Computed values

PBEsol+U run on ilmenite-type CoMnO3 finished: static ε_r = 16.3
r2SCAN+U and HSE06 run on Sr3CoIrO6 [No. 15] finished: static ε_r = 12.5
r2SCAN run on BiTa7O19 [No. 188] finished: static ε_r = 51.5
r2SCAN run on Sc2S3 [No. 12] finished: static ε_r = 20.7
r2SCAN and PBEsol+U run on Sr3Cu2Fe2O5S2 [No. 139] finished: static ε_r = 22.6
r2SCAN+U and HSE06 run on Mg2MnVO6 [No. 1] finished: static ε_r = 21.0
r2SCAN run on Li2P2S6 [C2/m] finished: static ε_r = 8.9
r2SCAN and r2SCAN+rVV10 run on BaAgBiSe3 [No. 11] finished: static ε_r = 31.6
r2SCAN and r2SCAN+rVV10 run on ordered SrSe0.8S0.2 [No. 139] finished: static ε_r = 10.3
r2SCAN and r2SCAN+rVV10 run on Ag2CdSnSe2S2 [No. 5] finished: static ε_r = 11.0
r2SCAN and r2SCAN+rVV10 run on Sn2OF2 [C2/m] finished: static ε_r = 17.3
r2SCAN run on AgPd(BF4)F2 [P1] finished: static ε_r = 5.5